Simulation summary

cubic EuGePt (P213)
functional: DFT (r2SCAN)
field gradient Vzz (Pt): 29.0 ×10²¹ V/m²
field gradient's asymmetry (Pt): 0.00

monoclinic Ir2Sc2Zn (C2/c)
functional: DFT (r2SCAN)
field gradient Vzz (Ir): -39.0 ×10²¹ V/m²
field gradient's asymmetry (Ir): 0.46

Sr2AuAl7 (P-4m2)
functional: DFT (r2SCAN)
field gradient Vzz (Au): -13.3 ×10²¹ V/m²
field gradient's asymmetry (Au): 0.00

monoclinic CLa4Pd (C2/c)
functional: DFT (r2SCAN)
field gradient Vzz (Pd): -12.0 ×10²¹ V/m²
field gradient's asymmetry (Pd): 0.81
quadrupole coupling size (Pd): 192 MHz
highest NQR line (Pd): 52.3 MHz
field gradient's asymmetry (C): 0.07

K4AuOBr (Cmcm)
functional: r2SCAN+rVV10
field gradient Vzz (Au): -0.38 ×10²¹ V/m²
field gradient's asymmetry (Au): 0.26
quadrupole coupling size (Au): 4.97 MHz
highest NQR line (Au): 2.51 MHz

orthorhombic Ce3InPdPt2Sn2 (Amm2)
functional: DFT (r2SCAN)
field gradient Vzz (Pt): 43.9 ×10²¹ V/m²
field gradient's asymmetry (Pt): 0.10

Sc4NiPt2Zn (R-3m)
functional: DFT (r2SCAN)
field gradient Vzz (Pt): 0.57 ×10²¹ V/m²
field gradient's asymmetry (Pt): 0.00

Sr2Au6AlSi (R-3m)
functional: DFT (r2SCAN)
field gradient Vzz (Au): -20.7 ×10²¹ V/m²
field gradient's asymmetry (Au): 0.41

rhombohedral Au3Br4Cs8F (R-3m)
functional: r2SCAN+rVV10
field gradient Vzz (Au): -1.89 ×10²¹ V/m²
field gradient's asymmetry (Au): 0.97
quadrupole coupling size (Au): 25.0 MHz
highest NQR line (Au): 14.3 MHz

tetragonal AuBaSnZn2 (I4mm)
functional: DFT (r2SCAN)
field gradient Vzz (Au): -4.23 ×10²¹ V/m²
field gradient's asymmetry (Au): 0.00

Zr3Ir2Zn (Pmma)
functional: DFT (r2SCAN)
field gradient Vzz (Ir): -18.8 ×10²¹ V/m²
field gradient's asymmetry (Ir): 0.66
quadrupole coupling size (Ir): 370 MHz
highest NQR line (Ir): 198 MHz

orthorhombic Ga6IrSc2 (Cmmm)
functional: DFT (r2SCAN)
field gradient Vzz (Ir): 12.3 ×10²¹ V/m²
field gradient's asymmetry (Ir): 0.72